Formula  Space group  Case  Method  Remark  Result
Ta4Nb5  P-3m1  Mn substituting for Ta (next to 8 Nb), 1 in 16  PET-OMat-S (machine-learned potential)  -  substitution energy E_sub 0.12 eV
Rh8Pt  I4/mmm  -  r2SCAN  -  volume per atom 13.9 A^3/atom
Ag6As2Sr  No. 123  neutral Sr(Ag) defect (site 3 of 3), supercell size: 36 atoms  optB88-vdW  -  electronic DOS in a window of about ±0.4 eV centered on the Fermi energy 0.329 states/eV per atom
LaPt3Sb  I4mm  -  r2SCAN  -  electronic DOS in a window of about ±0.2 eV centered on the Fermi energy 0.502 states/eV per atom
gallium niobate  No. 12  Al(Ga) defect, substitution level 1/6  HSE06  doubtful: the cell isn't fully relaxed  calculated width of the largest electronic gap close to EF 5.224 eV; calculated electronic gap between occupied and empty levels 5.224 eV
As6In8PSb  No. 25  neutral V(In) defect (next to 2 As, 1 P and 1 Sb), supercell size: 32 atoms  PBEsol  -  calculated electronic gap between occupied and empty levels 0.000 eV
calcium-intercalated graphite (C6Ca)  -  (10-10)-oriented surface, film 5.0 angstroms in thickness  v2-sregTM  doubtful  workfunction 3.37 eV
Ag4Cu(110) surface  No. 47  film 9.1 angstroms in thickness  HSE06  doubtful  electronic DOS in a window of about ±0.2 eV centered on the Fermi energy 0.283 states/eV per atom
Hf4S3Se4Te  No. 6  neutral V(S) defect (site 2 of 3), 24-atom supercell, elemental reference states  PET-OMat-S (machine-learned potential)  doubtful: it includes the strain energy of another functional's geometry  formation energy 3.72 eV
HfWO4  P4/nmm  (100) surface, 3.5 Å film  PET-OMat-S (machine-learned potential)  -  surface formation energy 1.14 J m⁻²
Ir4Rh  No. 12  -  optPBE-vdW  -  electronic DOS in a window of about ±0.4 eV centered on the Fermi energy 1.032 states/eV per atom
NbWMo2  P4/mmm  neutral Mo-on-Nb antisite, 32-atom cell, from the pure elements  r2SCAN+SOC  -  formation energy 0.29 eV
CHf2Zn(10-10) surface  No. 194  film 14.0 angstroms in thickness  LDA  -  electronic DOS in a window of about ±0.2 eV centered on the Fermi energy 0.663 states/eV per atom
GaIrZr4  No. 124  neutral Zr(Ga) defect, 24-atom supercell, elemental reference states  OFR2  doubtful: it includes the strain energy of another functional's geometry  formation energy 1.94 eV
D022 Pd3V  No. 139  -  BLYP  not the ground state  net magnetic moment μ 0.31 μB per atom
Ba4Au5Ge3  Cm  neutral Au vacancy (next to 3 Ge), 36-atom cell  r2SCAN  -  electronic DOS in a window of about ±0.4 eV centered on the Fermi energy 0.386 states/eV per atom